Calculated properties

compound & case & method & remark & ΔE$_{ads}$ (negative means binding) [eV] \\
\hline
SiH$_4$ adsorbed on H-terminated Si(110), with one H on each top Si atom & coverage 0.80 per nm², intact & r2SCAN+rVV10 & not checked against measurements & -0.15 \\